DFT results

CsRbY2Cd2N4 [P222, No. 16] by PBEsol → calculated density 4.571 g cm⁻³, average nearest-neighbour interatomic distance 2.485 Å, unit-cell edge length a 5.905 Å, unit-cell parameter b 6.142 Å, c-axis lattice parameter 6.783 Å, mean Rb–neighbor distance (6 nearest neighbors) 3.339 Å
SiC3 [R3m, No. 160], neutral antisite carbon on the silicon sublattice, Si-rich limit, 28-atom supercell under -0.75% (0001) biaxial strain ({111} of the parent cubic lattice) by TPSS (remark: doubtful: it includes the strain energy of another functional's geometry) → E_f -0.3 eV
TaMo2 [Cmcm, No. 63], (001)-oriented surface, 11.2 Å thick film by PBEsol (remark: doubtful) → electronic DOS in a window of about ±0.2 eV centered on the Fermi energy 0.764 states/eV per atom
HfZr2TiSe8 [P2/m], sheet, 2 layers by LDA → conduction band minimum below the vacuum level 5.6 eV
α-SnO, 2D sheet, layer count 1 by revPBE+D3 → conduction band minimum below the vacuum level 2.0 eV [experiment: SnO (P4/nmm): electron affinity 3.8 eV (printed film about 4 nm thick, UPS)]
ordered Sc0.75In0.25N [Pm-3m, No. 221] by PET-OMAD-S (machine-learned potential) → cell volume per atom 12 Å³/atom
MoSeTe [Pnma, No. 62] by r²SCAN+rVV10 → electronic DOS in a window of about ±0.4 eV centered on the Fermi energy 0.282 states/eV per atom
TaReS4 [Pm, No. 6] by optB86b-vdW (remark: doubtful: it includes the strain energy of another functional's geometry) → formation energy per atom -1.0 eV/atom